First-principles data

LAK on r2SCAN geometries run on low-density amorphous InGaZnO4 (5.24 g/cm³), In atom (bonded to 5 O at 2.05 to 2.23 Å), quenched sample no. 8, free of defects (remark: such values missed their lab check, which had only other elements; a learned potential made the glass) finished: C_Q(¹¹⁵In) = 240 MHz